Simulation summary

## dried amorphous SiO2, with strained, exposed Si and 1.4 free OH per nm², Ge2H6 adsorbed, 1.45 nm² cell
rev-vdW-DF2//r2SCAN+rVV10 results
remark: not checked against measurements; one patch of a glass that a learned potential made; the slab has a lower form
E_ads of the molecule (negative = bound): -0.47 eV

## reaction CHCCHCHC* → CCHCHC* + CH* on Mo/Si-terminated tetragonal MoSi2(110)
rev-vdW-DF2 results
remark: not checked against measurements
reaction energy relative to isolated adsorbed species, without coadsorbate interactions: -0.64 eV

## H-passivated Si(001)-2×1, reaction GeH3SiH3(g) + H* → GeH3* + SiH4(g) (exchange with a surface group; the molecule's Ge atom gives one of its own H atoms to the leaving group, and takes the surface's) at a surface Ge atom next to Ge, A_cell = 2.36 nm²
rev-vdW-DF2//r2SCAN+rVV10 results
remark: not checked against measurements
ΔE‡ relative to the adsorbed reactants: 1.49 eV
TS energy relative to isolated reactants: 1.13 eV
back-reaction barrier from the surface-bound products: 1.74 eV
overall activation energy (maximum energy increase from any state to any later state, including desorption): 1.49 eV

## the reaction CH3OH* → CH3O* + H* on Al/Ni-terminated NiAl(110)
rev-vdW-DF2 results
O–H distance in the transition state, breaking bond: 1.41 Å
modulus of the imaginary harmonic frequency of the transition structure on a rigid slab: 818 1/cm
net charge on the adsorbate at the saddle point (Bader partitioning): -0.57 e
ΔE_ZPE‡ for the forward reaction: -0.20 eV

## Si_Al in the TiN(001)/a-Al2O3/TiN(001) stack with 5.2 excess O per nm², 2.2 Å from the outermost atomic plane of the electrode at interface 1, coordinated by 1 N and 5 O, 8.6×10¹³ cm⁻²
LAK results
remark: one site in one model; not checked against measurements
formation energy at the electrode's Fermi level (against Si and fcc Al): 1.81 eV

## interfacial Mn in the Mo(110)/Si3N4(0001) coincidence interface (beta polymorph of Si3N4), area per solute 1.05 nm², supercell with 15:2 surface cells, rotation angle 19.5°, in-plane strains in Si3N4 of 3.6% and 1.5%
GGA-PBEsol results
remark: the same calculation in r2SCAN missed its lab check; an idealized interface, with no sites tried inside the Si3N4; the fracture surfaces are metastable
ΔW_sep per solute atom (Rice-Wang), solute on the Mo fracture surface, negative for embrittlement: 0.34 eV

## 3C-SiC (F-43m), La on Si's site, charge -1
r2SCAN + T-matrix results
remark: not checked against measurements; the defect's scattering is probably a little low; a weak resonance can come from the cell's size
ν_res for phonon scattering: 3.2 THz

## F-terminated α-Al2O3(0001) (15.3 F/nm²), ligand transfer F* + Zn(CH3)2 → CH3* + ZnF(CH3), which hands CH3 to a top Al atom (originally bonded to 3 O and 3 F), 1.37 nm² slab cell
r2SCAN+rVV10 results
remark: a surface atom is also pulled from its site; the product has a lower form
d(C–Al) of the new bond in the product: 1.91 Å